Q: What does ωB97X-D3(BJ) give for the vapor-phase ligand metathesis of Ti(CH$_{3}$)Cl$_{3}$ with SiH$_{2}$I$_{2}$ giving TiCl$_{3}$I and SiH$_{2}$ICH$_{3}$?
A: The length of the first reactant's titanium–carbon bond undergoing reaction is 2.01 Å, the Mayer's bond order for the reacting titanium-carbon bond in the first-listed reactant is 1.20, the Ti Hirshfeld charge (first reactant) is 0.45 e, the reacting Si-I bond distance in reactant 2 is 2.41 Å, the second-reactant Mayer bond order for the Si–I bond that undergoes reaction is 1.18 and the q(Si) (Hirshfeld, second reactant) is 0.24 e.

Task: estimate the r2SCAN result for the Ti-C pair (Ti on Rh's site and interstitial C) in Rh (space group Fm-3m) (108-site supercell).
Answer: d(Ti–C) in the lowest-energy structure found 3.36 Å

Q: What does ωB97X-D3(BJ) give for the gas-phase ligand exchange Ti(CH3)Cl3 + BCl3 → TiCl4 + BCl2CH3?
A: The length of the first reactant's titanium–carbon bond undergoing reaction is 2.01 Å, the Mayer's bond order for the reacting titanium-carbon bond in the first-listed reactant is 1.20, the Ti Hirshfeld charge (first reactant) is 0.45 e, the reacting B-Cl bond distance in reactant 2 is 1.74 Å, the second-reactant Mayer bond order for the B–Cl bond that undergoes reaction is 1.33 and the q(B) (Hirshfeld, second reactant) is 0.16 e.